Simulation summary

Calculations on an O atom (bonded to 2 In and 1 Ga; 3.77 Å from the defect) at an O vacancy with one H 4.4 Å away (charge +1; as H on metal; the missing O was bonded to 2 Ga and 1 Zn; the metals nearest to the vacant site are Ga at 1.8 Å, Ga at 2.0 Å, Zn at 2.7 Å, Zn at 2.9 Å and Zn at 3.2 Å) in a-InGaZnO<sub>4</sub> (cooling rate 3 K/ps) with LAK on r2SCAN geometries (remark: such values missed their lab check; a learned potential made the glass) yield a ¹⁷O NMR quadrupolar coupling parameter C_Q of 5.41 MHz.
Calculations on Os at the Hf position (Os<sub>Hf</sub>) in baddeleyite-type HfO<sub>2</sub> (charge +1, spin 3/2, about C1 symmetry, nucleus: O with 1 Os at 2.05 Å and 3 Hf at 2.18 to 2.33 Å, 2.05 Å from the atom with the most spin) with HSE06 yield a p-orbital spin population in the atom's PAW sphere of 0.051 electrons.
Calculations on randomly placed Ru atoms on Ir sites in Ir (space group Fm-3m) (12.0 per 100 lattice sites, atoms at rest, averaged over directions) with r2SCAN + Kubo-Greenwood on PBEsol geometries (remark: spin-orbit coupling, which is left out, would probably raise it) yield a residual (zero-temperature) resistivity of 1.8 μΩ-cm and a residual resistivity per unit defect concentration of 0.15 μΩ cm per % of sites.
Calculations on the reaction O-H* + GaMe2Cl → O-GaMeCl* + CH4 (first ligand exchange) on hydroxylated β-Ga<sub>2</sub>O<sub>3</sub>(010) with 5.8 terminal and 5.8 bridging OH/nm² (surface supercell of 1.37 nm²) with transition-state theory on r2SCAN+rVV10 (remark: this method missed its lab check on barriers; a lower path may exist) yield a decadic logarithm of the rate per available site in 1/s, from the gas phase over the barrier, at 1 Torr and 400 °C of 2.0, a log10 k<sub>ads</sub>→TS (k in s⁻¹) at 100 °C of -3.2, a log10 k<sub>ads</sub>→TS (k in s⁻¹) at 200 °C of 0.1, a log10 k<sub>ads</sub>→TS (k in s⁻¹) at 300 °C of 2.3 and a log10 k<sub>ads</sub>→TS (k in s⁻¹) at 400 °C of 3.8.
Calculations on a Zr–Zr defect pair (Zr<sub>Si</sub>–Zr<sub>Si</sub>) in α-quartz SiO<sub>2</sub> (space group P3<sub>2</sub>21, trigonal) (charge +1, spin 1/2, about C1 symmetry, nucleus: Zr with 4 O at 1.91 to 2.10 Å, part of the defect, 2.1 Å from the atom with the most spin) with DD-PBE0 on HSE06 geometries (remark: the isotropic part lacks core polarization) yield a ⁹¹Zr anisotropic hyperfine coupling constant b (A∥ = a + 2b) of -4.30 MHz.
With r2SCAN with half a core hole, we obtain for an O atom (neighbours Zn at 1.96 Å (which has 4 O), Zn at 1.97 Å (4 O), Zn at 2.02 Å (5 O), In at 2.14 Å (6 O)) in amorphous In-Zn mixed oxide with a molar In-to-Zn ratio of 1:5 (defect-free, melt-quenched sample 5, broadened by 1 eV, energy scale aligned to the experimental peak of ZnO) (remark: such values missed their lab check; a learned potential made the glass) an oxygen K-edge XAS onset (0.25 Mb cross-section threshold) of 532.00 eV, an intensity-weighted mean energy of the O K-edge absorption (528–548 eV) of 538.87 eV, a photon energy of the 1st of 3 absorption maxima at the oxygen K edge of 534.8 eV, an energy position of oxygen K-edge XANES peak 2 of 3 of 537.6 eV and a position of the 3rd of 3 oxygen K-edge X-ray absorption peaks of 546.1 eV.
With HSE06 on r2SCAN geometries, we obtain for an O atom (bonded to 3 In and 1 Zn; to 2 In and 1 Zn without the defect; 2.72 Å from the defect) at interstitial H (charge -1; as H on metal; nearest metals Zn at 1.6 Å, Zn at 1.7 Å, In at 2.9 Å, In at 3.3 Å and Zn at 3.6 Å) in amorphous In-Zn mixed oxide with a molar In-to-Zn ratio of 2:1 (remark: such values missed their lab check; a learned potential made the glass; usually not the lowest form at this charge; includes a lasting rearrangement of the glass) a ¹⁷O NMR quadrupolar coupling parameter C_Q of -3.48 MHz.
Calculations on an additional iridium atom in the amorphous ZnSnO<sub>3</sub> matrix (ground-state site in each structural model, averaged over models) with PBEsol on r2SCAN geometries (remark: not checked against measurements; a learned potential made the glass; an electronic state is unsure; a charge between them is left out, as it didn't stay on the guest; inside a band) yield an E(+3/−1) - E<sub>VBM</sub> of 1.08 eV.
With r2SCAN+rVV10, we obtain for a free-standing (010) film of 6 cation layers cut from polar orthorhombic (Pca21) Hf0.5Zr0.5O2 (polar axis c, Hf and Zr in alternate planes, with 1 × (O replaced by NH) on each face per 27 Å² cell) (remark: not checked against measurements; the bare film is only metastable) a formation energy per NH replacing one O of the pristine slab, using NH<sub>3</sub> and producing H<sub>2</sub>O (negative if favorable) of 1.190 eV.
Calculations on wurtzite-type GaN with magnesium substituted on 16.7% and titanium on 16.7% of the cation sites ((0001)-oriented film at 0% epitaxial strain, biaxial, one Ga<sub>32</sub>Mg<sub>8</sub>Ti<sub>8</sub>N<sub>48</sub> special quasirandom structure, uniform switching through the hexagonal layered (h-BN-type) phase) with GGA-PBEsol (remark: not checked against measurements) yield a ferroelectric switching barrier of 351.8 meV per formula unit, an E<sub>reversed</sub> − E<sub>initial</sub> (dopants fixed in place) of 0.8 meV per formula unit and a P<sub>s</sub> = ΔP/2 along the c axis of 127.0 μC cm⁻².
With rev-vdW-DF2, we obtain for an ordered monolayer of the phosphonic acid C8H19O3P (R-PO(OH)2 → RPO3H* + ½ H2, R = octyl) on pristine ZrN(100) (surface density 3.18 molecules per nm², 1 in each cell) (remark: this kind of calculation missed its lab check; such changes were mostly too negative) a work function change upon coating of 0.17 eV.
Calculations on adsorbed Al(C<sub>2</sub>H<sub>5</sub>)<sub>2</sub>F on the Al-terminated ZrAl<sub>3</sub>(110) slab in the D0₂₃ structure with rev-vdW-DF2 (remark: some starts fell apart, so it may be short-lived) yield a d_Al–F of the adsorbed species of 1.88 Å.
With r²SCAN, we obtain for Si migration by the interstitial mechanism in zinc-blende GaAs (space group F-43m) (path: the lowest for long-range travel, charge 0) (remark: a rival form or path lies close; this method missed its lab check) a minimum eigenvalue of ΔP<sub>ij</sub> = P<sub>ij</sub>(saddle) − ⟨P<sub>ij</sub>(ground state)⟩, averaged over orientations, P being the elastic dipole tensor (positive for expansion) of -2.8 eV, a ΔP<sub>2</sub> (ΔP<sub>1</sub> ≤ ΔP<sub>2</sub> ≤ ΔP<sub>3</sub>), principal values of the saddle-point elastic dipole minus the orientation-averaged ground-state dipole, positive = expansive of -2.2 eV and a highest principal value of the activation elastic dipole tensor (saddle point minus orientation-averaged ground state, positive for expansion) of 1.6 eV.
Calculations on a silicon vacancy near the interface of SiO<sub>2</sub> with the (001) surface of relaxed Si<sub>0.25</sub>Ge<sub>0.75</sub> (0.2 Å deep in the a-SiO<sub>2</sub> layer measured from interface 1, bonded to 2 O and 2 Si) with HSE06 (remark: one site in one model; the defect moves or rebonds away from this site; includes a wider rearrangement of the stack; not converged with the cell's size; this method missed its lab check) yield a (0/-2) charge transition level above the VBM of Si<sub>0.25</sub>Ge<sub>0.75</sub> of 0.77 eV, an E<sub>c</sub> − E(0/-2), Si<sub>0.25</sub>Ge<sub>0.75</sub> of 0.06 eV, a (0/-2) charge transition level above the VBM of amorphous SiO<sub>2</sub> of 5.12 eV and a trap depth below the conduction band of amorphous SiO<sub>2</sub>, 0/-2 transition of 2.35 eV.
With r²SCAN, we obtain for vacancy-assisted Mn migration in Al<sub>3</sub>Ru<sub>2</sub> (space group I4/mmm, tetragonal) (substitutional on the Al site, paired with V_Al) (remark: this method missed its lab check; an upper bound) a diffusion activation energy at constant vacancy concentration of 0.91 eV.
With rev-vdW-DF2, we obtain for NO adsorbed on Al/Ru-terminated RuAl(110) a ΔE<sub>ZPE</sub>,ads of 0.08 eV, a q<sub>Bader</sub>(ads) of -0.34 e, a ΔΦ upon adsorption (1 adsorbate per 1.01 nm²) of 0.09 eV and a top harmonic vibrational frequency of the adsorbed species of 1767 1/cm.
Calculations on Si-O bond breaking by acid hydrolysis (H<sub>3</sub>O⁺, aqueous) in the Si(CH<sub>3</sub>)(OH)<sub>2</sub>-OSiH<sub>3</sub> cluster model of a low-dielectric-constant organosilicate (A-type (associative) path, +1 explicit H2O, 1 M etchant) with ωB97M-V/SMD//B3LYP-D4 (remark: this method missed its lab check; the change with temperature is unreliable; with so few waters the barrier may be far off) yield a maximum Gibbs energy rise from the reactants or any minimum to a later transition state at 80 °C of 86.0 kJ/mol, a log10 of the pseudo-first-order Eyring rate constant per bond in s⁻¹ at 80 °C and 1 mol/L etchant of 0.1, a maximum Gibbs energy rise from the reactants or any minimum to a later transition state at 160 °C of 98.0 kJ/mol and a log10 of the pseudo-first-order Eyring rate constant per bond in s⁻¹ at 160 °C and 1 mol/L etchant of 1.1.
Calculations on Sr at the Ga position (Sr<sub>Ga</sub>) in CuAu-I Ga<sub>0.5</sub>Al<sub>0.5</sub>As (atomically ordered alloy, each species in equilibrium with its pure elemental phase) with rev-vdW-DF2 with HSE06 band edges (remark: not converged with the cell's size; not checked against measurements) yield a formation energy for E<sub>F</sub> in the middle of the band gap of 0.81 eV and a most stable charge state with the Fermi level at midgap of -1 e.
Calculations on a WSe<sub>2</sub> 6-layer with stacking sequence AbA/BcB/CaC/BcB/AbA/BcB (anion positions in capital letters, lowest atomic plane first) with optB86b-vdW (remark: not checked against measurements; sensitive to the choice of valence shells) yield an interlayer binding energy per interface of 24.85 meV/Å².
Calculations on the reaction H2S(g) → SH* + H* (dissociative adsorption; SH goes to the In atom and H to the P atom) at two bonded surface atoms (bare In and bare P) on clean InP(111)A-2×2 (1.80 nm² cell) with rev-vdW-DF2//r2SCAN+rVV10 (remark: not checked against measurements) yield an energy of adsorption before reaction, with negative values for bound states of -0.37 eV and a reaction energy relative to the separated reactants of -0.83 eV.
With RPBE on rescaled r2SCAN geometries, we obtain for N trapped at a vacancy of C in TiC (space group Fm-3m) (remark: not checked against measurements; the lowest interstitial has a host atom off its site, which may take a high barrier to reach; in the undisturbed crystal it would dissolve less, bind to vacancies much more strongly and perhaps move faster) a common logarithm of the vacancy content per matrix atom that puts half of the N in N–vacancy complexes at 100 °C of -47.2, a common logarithm of the vacancy content per matrix atom that puts half of the N in N–vacancy complexes at 400 °C of -25.7 and a common logarithm of the vacancy content per matrix atom that puts half of the N in N–vacancy complexes at 800 °C of -15.7.
With r²SCAN, we obtain for Ti on Si's site next to interstitial H in 4H-SiC (space group P63mc) (4H polytype, charge -1, on the Si site with 4 C at 1.88 to 1.89 Å) an avg. Bader charge (3 C sites, 2.0 Å from defect center) of -2.52 e, an avg. Bader charge (3 Si sites, 2.3 Å from defect center) of 2.75 e, an atoms-in-molecules (AIM) charge of one carbon atom 2.8 Å from the defect's center of -2.72 e, an avg. Bader charge (2 C sites, 2.9 Å from defect center) of -2.72 e, an atoms-in-molecules (AIM) charge of one carbon atom 3.0 Å from the defect's center of -2.61 e and an avg. Bader charge (3 Si sites, 3.2 Å from defect center) of 2.74 e.
Calculations on the band of the wag of H bonded to Ge and Si (mixed with the torsion of GeH2 bonded to Ge; one mode per cell) at the reacting site after the step Ge2H6(g) → Ge2H5* + H* (at neighbouring atoms of two dimers in one row (bare Si and bare Ge)) on adsorbate-free Si(001)-(2x1) (simulation cell of 2.4 nm²) with r2SCAN+rVV10 (remark: the product may have lower forms) yield a harmonic vibrational frequency of 753 1/cm and a harmonic frequency with H replaced by D of 533 1/cm.
Calculations on an O atom (neighbours In at 2.14 Å (which has 5 O), In at 2.15 Å (5 O), In at 2.17 Å (7 O), In at 2.18 Å (6 O)) in In-Ga-Zn oxide (amorphous, 10:1:1 metal atomic ratio) (defect-free cell from quench 6, reconstructed into a lower-energy geometry, 1 eV spectral smearing, energy scale anchored to the experimental peak of ZnO) with r2SCAN with half a core hole (remark: such values missed their lab check; a learned potential made the glass) yield an oxygen K-edge XAS onset (0.25 Mb cross-section threshold) of 531.80 eV, an intensity-weighted mean energy of the O K-edge absorption (528–548 eV) of 538.49 eV, a photon energy of the 1st of 2 absorption maxima at the oxygen K edge of 533.7 eV and an energy position of oxygen K-edge XANES peak 2 of 2 of 537.2 eV.